- Sc3SbGa4O12 (P2, #3): PBEsol CBM effective mass 0.83 m_e
- In2AlAs2Sb (I-4m2, #119): PET-MAD-S 1.6 (machine-learned potential) lowest zone-center optical phonon frequency (negative if imaginary) 46.62 1/cm, orientation-averaged phonon thermal conductivity at 300 K 11.24 W/m·K, κ_L (⊥ c, 300 K) 12.94 W/m·K, mean phonon thermal conductivity κ_ph at 300 K, excluding phonon-isotope scattering 11.28 W/m·K
- TaV2C2 (Immm, #71): PBEsol bulk modulus K 244 GPa
- TiClI3 (P63mc, #186): HSE06+D3 cell length a 8.653 Å, unit cell dimension c 6.922 Å, ρ_calc 3.433 g/cm³, mean nearest-neighbour (NN) spacing 2.383 Å, minimum first-shell distance around Cl 2.164 Å, maximum distance from Cl to its first-shell neighbors 2.164 Å
- Ca2AlSi (Amm2, #38): optB88-vdW formation energy from the elements -0.5 eV/atom
- WSi5C6 (P3m1, #156): PBEsol DOS within ~0.4 eV of E_F 0.181 states/eV per atom, Voigt–Reuss–Hill shear modulus 153.5 GPa, Hill-averaged Young's modulus 376.0 GPa, C11 468.1 GPa, C12 125.9 GPa, C13 84.92 GPa
- ZnIn3PTe3Se (P1, #1): BEEF-vdW hole effective mass (harmonic mean over directions) 0.175 m_e, alloy formation enthalpy from the P1 parent compounds ZnIn3PTe4 and ZnIn3PSe4 4.267 meV/atom
- Zr4InC2S (P-6m2, #187): SevenNet-0 (machine-learned potential) formation energy from the elements -1.0 eV/atom
- Nb3Ir2NiZnAl2 (Amm2, #38): r2SCAN ρ_calc 10.27 g/cm³, mean nearest-neighbour (NN) spacing 2.600 Å, cell length a 2.925 Å, lattice parameter b 12.65 Å, unit cell dimension c 7.349 Å, mean distance d_avg of the 13 nearest atoms from the Nb site 2.839 Å
- LiCaAs (P-6m2, #187): PBEsol formation energy from the elements -0.9 eV/atom
- SiTe2 (I-42d, #122), -0.8% [001] uniaxial strain: PBEsol lowest zone-center optical phonon frequency (negative if imaginary) 41.00 1/cm, orientation-averaged phonon thermal conductivity at 300 K 1.557 W/m·K, κ_L (⊥ c, 300 K) 1.391 W/m·K, κ_L along the c axis at 300 K 1.890 W/m·K, mean phonon thermal conductivity κ_ph at 300 K, excluding phonon-isotope scattering 1.593 W/m·K
- MgAl2GeN4 (I-42m, #121): AM05 atomic volume 11 Å3/atom
- Pt2Mo-type VNi2, biaxial ε_∥ = -0.8%, (001) plane: HSE06 calculated bandgap energy 0.0 eV
- Pb5S2Se3 (R-3m, #166): HSE06 C33 79.73 GPa, C44 44.97 GPa, Poisson's ratio ν_H in the Hill approximation 0.257, polycrystalline longitudinal sound velocity 3.466 km s⁻¹, polycrystalline transverse sound velocity 1.982 km s⁻¹, Debye temperature from elastic constants 215.3 K
- Ga5BSb6 (Pmm2, #25): PBEsol lowest zone-center optical phonon frequency (negative if imaginary) 42.55 1/cm
- BeZn4S3Te2 (R3m, #160): AM05 calculated min. direct gap 0.529 eV
- InAsS (P21/m, #11), +1.6% [100] uniaxial strain: BEEF-vdW lowest zone-center optical phonon frequency (negative if imaginary) 45.91 1/cm
- MgCd2Se3 (Cc, #9): r2SCAN lowest zone-center optical phonon frequency (negative if imaginary) 37.35 1/cm, average high-frequency dielectric constant 5.539, n_avg (long-wavelength limit, mean over directions) 2.354
- monoclinic InSe: rev-vdW-DF2 ΔE relative to R3m 9.75 meV/atom
- Li3ErBi2 (P-3m1): PBEsol formation energy from the elements -0.7 eV/atom
- Ba2AsCl (R-3m, #166), with the lattice vectors of Ba2PCl: PBEsol lowest zone-center optical phonon frequency (negative if imaginary) 77.35 1/cm
- cubic ZrPt3, biaxial ε_∥ = -1.5%, (001) plane: EAM (force field) energy relative to the unstrained structure 0.126 meV/atom, half-trace of the in-plane stress tensor (compression negative) -0.226 GPa
- RbZn2BO3Cl2 (R32), at 3 GPa: r2SCAN (remark: without LO-TO splitting) highest optical phonon frequency at Γ 1287 1/cm
- Mg5Se2Te3 (R3m, #160): Hartree-Fock atomic volume 32 Å3/atom
- Mg3CdS4 (Cmmm, #65): r2SCAN ρ_calc 3.555 g/cm³, mean nearest-neighbour (NN) spacing 2.611 Å, cell length a 7.456 Å, lattice parameter b 10.54 Å, unit cell dimension c 3.726 Å, mean distance d_avg of the 6 nearest atoms from the Cd site 2.685 Å
- SrAgI2Br (C2, #5): r2SCAN ρ_calc 4.806 g/cm³, mean nearest-neighbour (NN) spacing 2.847 Å, cell length a 14.75 Å, lattice parameter b 11.03 Å, unit cell dimension c 4.495 Å, β (conventional cell) 90.23 degrees
- NbMoGe2Si2 (Amm2, #38): HSE06 (remark: without LO-TO splitting) highest optical phonon frequency at Γ 340 1/cm
- Pb2NbO4 (I4/mmm, #139): r2SCAN ρ_calc 8.961 g/cm³, mean nearest-neighbour (NN) spacing 2.142 Å, cell length a 4.008 Å, mean distance d_avg of the 9 nearest atoms from the Pb site 2.825 Å
- ZrSn2O6 (P-31m, #162): LDA formation energy from the elements -2.5 eV/atom
- AsPO2F6 (P-1, #2), at 2 GPa: r²SCAN+D3(BJ) maximum distance from F to its first-shell neighbors 1.729 Å, volume strain ε_V -8.899 %
- TlGaCl2F4 (C2/m, #12): rev-vdW-DF2 calculated bandgap energy 1.2 eV
- Ca3Cd2Cu2As4 (P-3m1), -0.75% biaxial strain in the (11-20) plane: LDA atomic volume 20 Å3/atom